PbSnSeTe in SnS-type monolayer form, Sn and Te up, Pb and Se down, uniform polarization reversal at fixed lattice / HSE06 on r2SCAN+rVV10 geometries (remark: not checked against measurements; not at this method's own saddle) / switching barrier: 2.01 meV per 4-atom cell
SnS-type Sn₂SSe monolayer, SnS side up and SnSe side down, uniform polarization reversal at fixed lattice / HSE06 on r2SCAN+rVV10 geometries (remark: not checked against measurements; not at this method's own saddle) / switching barrier: 111.83 meV per 4-atom cell
SnS-type Si₂SeTe monolayer, SiSe side up and SiTe side down, uniform polarization reversal at fixed lattice / DFT-PBEsol (remark: not checked against measurements; the gap closes away from the polar form, so it's sensitive to the k-mesh) / switching barrier: 43.98 meV per 4-atom cell